Formula	Symmetry	Case	Method	Remark	Result
gas-phase reaction [Mg(NCO)2]2 → 2 Mg(NCO)2	-	-	ωB97M-V//PBE0-D3(BJ)	not checked against measurements	enthalpy change of dissociation at 298 K 203.4 kJ/mol; reaction Gibbs energy, Δ_rG, at T = 298 K and p = 1 bar 157 kJ/mol; reaction Gibbs energy, Δ_rG, at T = 500 K and p = 1 bar 125 kJ/mol; reaction Gibbs energy, Δ_rG, at T = 700 K and p = 1 bar 94 kJ/mol
gas-phase dissociative electron attachment e⁻ + TiCl2(OtBu) → TiCl(OtBu)⁻ + Cl	-	-	PBE0-D3(BJ)//ωB97X-D3(BJ)	not checked against measurements	thermochemical threshold at 0 K 4.03 eV
bare Cu(111)	-	surface Cu atom (bonded to 9 Cu, and to N of the adsorbate; 0.1 Å above the adsorbate-free surface's top heavy atom; one of 3 alike) beside intact adsorbed NH, coverage 1.14 per nm²	r²SCAN ΔSCF on r²SCAN+rVV10 geometries	-	Cu 2p3/2 binding energy (referenced to the Fermi level, calibrated to one measured line) 932.55 eV; E_B(Cu 2p3/2) − E_B(substrate Cu 2p3/2) -0.25 eV; Cu 2p3/2 XPS shift due to initial-state effects, measured from the substrate's own peak 0.02 eV; final-state component of the Cu 2p3/2 CLS (referenced to the substrate line) -0.27 eV
gaseous tris(N,N'-diisopropylformamidinato)yttrium (Y(iPr-fmd)3)	-	Y atom (bonded to 6 N and 3 C), in the isolated-molecule limit	PBEsol ΔSCF on r²SCAN+rVV10 geometries	its lab check passed, but lacked some of these elements; less sure for a transition metal in a compound	core-level Y 3d5/2 binding-energy shift (relative to Y bonded to 15 C in gaseous YCp3) -0.52 eV
H-saturated Si(100)-2×1 (two H per dimer, one on each Si)	-	band of the Si-H stretch of SiH bonded to three Si (2 modes per cell) at the reacting site after the step Si-H* + Hf(NEtMe)4 → Si-Hf(NEtMe)3* + HNEtMe, lateral cell size 1.2 nm²	r²SCAN+rVV10	the product may have lower forms	intensity-weighted mean harmonic frequency 2133 1/cm; anharmonic wavenumber ν̃_anh (Morse approximation) 2052 1/cm; harmonic freq. (deuterated, H → D) 1534 1/cm
SiHI* dissociation into SiI* and H* on the Si-terminated C49-TiSi2(021) surface (a < c < b)	-	-	harmonic transition-state theory on r²SCAN+rVV10//rev-vdW-DF2	the same calculation in rev-vdW-DF2 missed its lab check on barriers	log10 of the rate constant of the forward reaction in s⁻¹ at 200 °C 9.9; log10 of the rate constant of the forward reaction in s⁻¹ at 300 °C 10.5; log10 of the rate constant of the forward reaction in s⁻¹ at 400 °C 10.9; log10(k_rev/s⁻¹) at 300 °C, per site at unit coverages 5.8
amorphous SiO2 surface bearing 4.1 OH per square nanometer	-	etch step (*O)3Si(OH) + H3PO4(g) → (*O)2Si(OH)(OPO(OH)2) + *OH (H3PO4 breaking the Si-O back bond), initial d(Si-O) = 1.59, 1.62, 1.64, 1.65 Å at the reacting Si, 1.65 Å bond broken, cell area 1.45 nm²	r²SCAN+rVV10	not checked against measurements; one patch of a glass that a learned potential made; one site of one small amorphous model; the surface is metastable, as it has a lower form	energy change on adsorption of the intact reactant (negative if bound) -1.47 eV; reaction energy from separated reactants to product -1.39 eV; reaction energy at the most favourable site found (product relative to separated reactants) -1.69 eV
gas-phase dissociative ionization e⁻ + SiMe3(NH2) → SiMe3⁺ + NH2 + 2 e⁻	-	-	r²SCAN-D4//ωB97X-D3(BJ)	not checked against measurements	thermochemical threshold at 0 K 10.63 eV
MoF6 on unpassivated, bare Pt(111)	-	intact molecule, surface coverage 0.94 nm^-2	r²SCAN+rVV10	-	net atoms-in-molecules (Bader) charge on the adsorbate -0.37 e; work function change upon adsorption 0.44 eV
Al2Ti	#65	Ti(i) defect, a < b setting	PBEsol	the same calculation in r2SCAN missed its lab check on diffusion in compounds; a lower path may exist	migration energy along a 1.18 eV; E_a for diffusion ∥ a, including the formation energy, stoichiometric material at 300 °C 5.36 eV; b-axis migration barrier 1.86 eV; E_f + E_m for diffusion along [010], stoichiometric crystal at 300 °C 6.03 eV; migration energy along b, referenced to the lowest-energy metastable state on the migration path 1.11 eV
H2O* → OH* + H* on the Al-terminated Al3Ti(110) surface	-	-	RPBE//rev-vdW-DF2	not checked against measurements	ΔE_r (each adsorbed species calculated separately) -0.69 eV
(111) intrinsic stacking fault in a zinc-blende Cd0.75Zn0.25Te random alloy	-	no solute enrichment or depletion	r2SCAN	this method missed its lab check	stacking fault energy 11.5 mJ/m²
amorphous InGaZnO_x (In/Ga/Zn molar ratio 2/1/1)	-	36 In atoms, sample 1, generated by quenching, no defect introduced	r2SCAN	such values missed their lab check, which had only other elements; a learned potential made the glass	mean absolute C_Q(¹¹⁵In) (all sites) 200 MHz; ⟨abs(C_Q)⟩ of ¹¹⁵In over the 24 sites with 5 In–O bonds each 206 MHz; ⟨abs(C_Q)⟩ of ¹¹⁵In over the 11 sites with 6 In–O bonds each 188 MHz
bare (-111) surface of the monoclinic polymorph of HfO2	-	ordered monolayer of the carboxylic acid C5H10O2 (R-COOH → RCOO* + H*, R = butyl, H* on a surface anion), 2.29 molecules/nm², 1 per cell	rev-vdW-DF2	this kind of calculation missed its lab check; such changes were mostly too negative	Φ_coated − Φ_uncoated (step in E_vac at zero band bending) -1.53 eV
amorphous In-Zn oxide (In:Zn = 1:1)	-	In atom (neighbours O at 2.09, 2.15, 2.20, 2.28 and 2.35 Å; H at 1.97 Å; nearest metal In at 3.36 Å; 1.97 Å from the defect) at an O vacancy holding one H (charge +1; as H on metal; the missing O was bonded to 4 In; nearest metals In at 2.1 Å, In at 2.1 Å, In at 2.4 Å, In at 2.5 Å and In at 3.6 Å)	LAK ΔSCF on r²SCAN geometries	not checked against measurements; a learned potential made the glass; without the cell's charged background, about 0.2 eV higher per unit of positive charge	In 3d core-level shift (CLS) from the mean In binding energy in the pristine film -0.02 eV
LuB4	#127	at the r2SCAN equilibrium geometry	r²SCAN + Boltzmann transport with a constant relaxation time	this method missed its lab check on Hall coefficients for a constant mean free path; so anisotropic that a polycrystal's value can lie far from the mean	normal Hall coefficient at 295 K (low field along a, negative for n-type conduction) -3.46 ×10⁻¹⁰ m³/C; normal Hall coefficient at 295 K in a weak magnetic field parallel to c (negative for n-type conduction) -13.8 ×10⁻¹⁰ m³/C; 295 K ordinary Hall coeff. (low field, avg. over directions, − for electrons, + for holes) -6.91 ×10⁻¹⁰ m³/C
GaN(000-1):H	-	reaction GaH(g) + H* → GaH2* (insertion in a surface bond) at a surface N atom, H coverage of 3/4 monolayer, surface supercell of 1.05 nm²	transition-state theory on RPBE//r²SCAN+rVV10	not checked against measurements	lg(r/s⁻¹) per free surface site, gas → TS, 1 Torr, 700 °C 1.2; lg(r/s⁻¹) per free surface site, gas → TS, 1 Torr, 900 °C 1.6; lg(r/s⁻¹) per free surface site, gas → TS, 1 Torr, 1100 °C 1.9; log10 k_ads→TS (k in s⁻¹) at 700 °C 7.3; log10 k_ads→TS (k in s⁻¹) at 900 °C 8.3; log10 k_ads→TS (k in s⁻¹) at 1100 °C 9.1
oxidation of the Ge–H bond in the germanium cluster model GeH(GeH3)(OH)-H by HO2⁻ in water	-	with 3 extra explicit solvent waters and 1 molar etchant, an alternative (concerted oxidation) to the lowest-lying pathway found	r²SCAN-D4/SMD//B3LYP-D4	this method missed its lab check; ωB97M-V's barriers for Ge and SiGe are far above those from measured etch rates	largest free energy barrier at 25 °C measured from the reactants or any preceding minimum 69.3 kJ/mol
wurtzite ZnO with uncompensated vacancies on 4.17% of the O sites	-	stress-free, Zn48O46 cell	PBEsol	not checked against measurements	open-circuit LA velocity along c, v_L^D 6.04 km s⁻¹
hcp Ru	-	V(Ru)-Cr(Ru) pair, lowest-energy state along the hop path	PBEsol	a rival form or path lies close; this method missed its lab check	minimum principal component of the elastic dipole tensor (positive = expansive) -13.2 eV; middle principal value of the elastic dipole tensor P_ij (positive = expands the crystal) -12.6 eV; P_1 (elastic dipole principal values ordered P_1 ≥ P_2 ≥ P_3, positive for dilatation of the crystal) -12.6 eV
amorphous Ga2O3	-	Ga atom (bonded to 5 O; 3.88 Å from the defect) at interstitial H (charge +1; as a hydroxyl; nearest metals Ga at 2.4 Å, Ga at 2.5 Å, Ga at 2.6 Å, Ga at 2.7 Å and Ga at 3.2 Å)	HSE06 on r²SCAN geometries	such values missed their lab check; a learned potential made the glass	C_Q(⁷¹Ga) -24.7 MHz
polar orthorhombic (Pca21) Hf0.5Zr0.5O2 with Y on 12.5% of the cation sites and Ta on 12.5% of the cation sites	-	stress-free, one quasi-random Hf12Zr12Y4Ta4O64 cell, uniform polarization reversal with the polar and spacer layers swapping roles	PBEsol	not checked against measurements; another path to the same state is lower	energy barrier to polarisation reversal, ΔE_b 73.4 meV per formula unit
reaction 3 RhCl(PF3)2(g) + 11/6 Si3H8(g) → Rh3Si4(s) + 6 PF3(g) + 3/2 SiCl2(g) + 22/3 H2(g)	-	-	r²SCAN+rVV10//rev-vdW-DF2	this method missed its lab check, putting depositions too far uphill	ZPE-uncorrected reaction energy (electronic energies only) -5.03 eV; Δ_rG at 200 °C, p_i = 1 bar for every gas -11.33 eV; Δ_rG at 300 °C, p_i = 1 bar for every gas -12.49 eV; Δ_rG at 400 °C, p_i = 1 bar for every gas -13.64 eV
B on Si's site with added H near the interface of HfO2/SiO2 on Si0.75Ge0.25(001) strained to Si	-	3.1 Å into the Si0.75Ge0.25 from interface 1, the upper (001) face of Si0.75Ge0.25 against SiO2	r2SCAN	one site in one model; not checked against measurements	ΔE(passivation) with H2 molecules as the source or sink of atoms, for ε_F at midgap in Si0.75Ge0.25 (negative values exothermic) 0.56 eV
TiN(111), with a full layer of NH in the places of the next N versus amorphous SiO2 with 4.1 OH per nm²	-	initial uptake of MoCl5 after the inhibitor (dimethylamino)trimethylsilane (100 Pa; a layer with a one-molecule gap in each cell wherever it stays), precursor at 10 Pa	transition-state theory on optB88-vdW//r²SCAN+rVV10 (no better than guessing on published processes)	r2SCAN+rVV10 missed its lab check on sticking probabilities; first steps on ideal surfaces, not a film's selectivity; one patch of a glass that a learned potential made; the slab has a lower form; this approach missed its lab check on selectivity	log10 of the uptake rate on NH-covered TiN over that on SiO2 (250 °C) 5.6
amorphous InGaZnO4 of low density (5.53 g/cm³)	-	In atom (neighbours O at 2.02, 2.10, 2.18 and 2.23 Å; H at 1.88 Å; nearest metal In at 3.24 Å; 1.88 Å from the defect) at an O vacancy holding two H (charge 0; as two H on metals; the missing O was bonded to 4 In; nearest metals In at 2.1 Å, In at 2.3 Å, In at 2.3 Å, In at 2.5 Å and Zn at 3.5 Å)	r²SCAN ΔSCF	not checked against measurements; a learned potential made the glass; the structure isn't a minimum in HSE06	In 3d core-level shift (CLS) from the mean In binding energy in the pristine film 0.19 eV
amorphous In-Ga-Zn oxide (In:Ga:Zn = 1:1:4)	-	O atom (bonded to 1 Ga and 3 Zn; 3.03 Å from the defect) at interstitial H (charge +1; as a hydroxyl; nearest metals Zn at 2.4 Å, Ga at 2.5 Å, Zn at 2.7 Å, Zn at 2.7 Å and Zn at 2.7 Å)	r2SCAN	not checked against measurements; a learned potential made the glass; includes a lasting rearrangement of the glass; without the cell's charged background, about 0.2 eV higher per unit of positive charge; with the core hole its sign may differ	initial-state O 1s binding energy relative to the average for oxygen in the defect-free film 0.52 eV; initial-state ΔBE(O 1s) vs. the same atom without the defect -0.12 eV
the reaction CH3CH2CH3* → CH3CH2CH2* + H* on Al/Co-terminated CoAl(110)	-	-	optB88-vdW//rev-vdW-DF2	not checked against measurements	ΔE_r (each adsorbed species calculated separately) -0.06 eV
1.3×10²¹ cm⁻³ In-doped SiC (polytype 4H, P63mc, C-site dopant fraction 2.78%)	-	periodic supercell, dopant charge state q = 0, h site next to 4 Si, undoped r2SCAN cell parameters, site point group 3m, SOC not included	r2SCAN	not checked against measurements; another form is close in energy, and other methods may prefer it	dopant scattering strength for holes 0.27 eV from the band edge at scattering vector 0.79 Å⁻¹, as rms matrix element times cell volume 81 eV Å³
dissociation of adsorbed CHCHC into adsorbed CHC and CH on the Si-terminated TaSi2(10-12) surface	-	-	harmonic transition-state theory on optB88-vdW//rev-vdW-DF2	the same calculation in rev-vdW-DF2 missed its lab check on barriers; a much lower path may exist	log10(k_rev/s⁻¹) at 300 °C, per site at unit coverages -1.2
RuCpEt(CO)2 adsorbed on bare RuO2(110)	-	intact molecule, surface coverage 0.85 nm^-2	r²SCAN+rVV10	the slab's magnetism is unchecked; the slab's magnetism is probably much exaggerated	shortest bond length between an C atom of the adsorbate and an Ru atom of the surface 2.60 angstrom; shortest bond length between an O atom of the adsorbate and an Ru atom of the surface 2.25 angstrom; largest change in d(Ru–C) from the free to the adsorbed molecule -0.024 angstrom; largest change in d(C–H) from the free to the adsorbed molecule 0.016 angstrom; largest change in d(C–O) from the free to the adsorbed molecule 0.015 angstrom
AlBrI2(ads) → AlI2(ads) + Br(ads) on Al-terminated γ-TiAl(110)	-	-	r²SCAN+rVV10//rev-vdW-DF2	this method puts whole depositions too far uphill; the slab's lower magnetic state isn't used	ΔE_r (each adsorbed species calculated separately) 0.03 eV